Computed values

KScZrTaN4 [R3m] | r2SCAN | rigidity modulus 108 GPa | tensile modulus 266 GPa